Calculated properties

| Crystal | Symmetry | Case | measured | Theory | Work function [eV] |
|---|---|---|---|---|---|
| tetragonal Li5Bi4S9 | No. 139 | (110) slab | - | r²SCAN+rVV10 | 5.3 |
| hexagonal MgRh2Ga | No. 194 | (21-30) slab | - | r²SCAN | 4.4 |
| orthorhombic molybdenum monoboride | No. 62 | (210) slab | - | r²SCAN | 4.8 |
| tetragonal IrCu2Zn | No. 123 | (212) slab | - | r²SCAN | 4.7 |
| orthorhombic Pt8Cu7In3 | No. 65 | (110) slab | - | r²SCAN+rVV10 | 4.5 |
| hexagonal La2Th | No. 191 | (11-20) slab | - | r²SCAN+rVV10 | 3.2 |
| monoclinic Hf2V3N5 | No. 12 | (30-1) slab | - | r²SCAN | 2.8 |
| orthorhombic Tc2P | No. 62 | (013) slab | - | r²SCAN | 4.6 |
| orthorhombic Sc3Ag2Zn2 | No. 71 | (103) slab | - | r²SCAN | 3.2 |
| rhombohedral Hf3Pb2C2 | No. 166 | (0001) slab | - | r²SCAN | 4.8 |
| HgZr4N3 | P63/mmc | (10-10) surface | - | r²SCAN | 3.2 |
| MoC | Immm | (001) surface | MoC (phase not stated): work function 3.8 eV | r²SCAN | 5.3 |
| Ta2FeOsAl2 | C2/m | (31-2) surface | - | r²SCAN | 4.5 |
| AcRu2Ge2 | Fddd | (111) surface | - | r²SCAN | 3.0 |
| tetragonal HfGaSb | No. 129 | (001) slab | - | r²SCAN+rVV10 | 4.4 |
| orthorhombic zirconium disilicide | No. 63 | (130) slab | ZrSi2 (Cmcm): work function 3.8 eV (298 K) | r²SCAN | 4.2 |